Calculated properties

## Zn2Mg3Te5 in I-4m2
DFT (PBEsol) results
formation energy per atom: -0.6 eV per atom

## LuTe in P-6m2, on the lattice of ZrTe
DFT (PBEsol) results
theoretical E_gap: 0.0 eV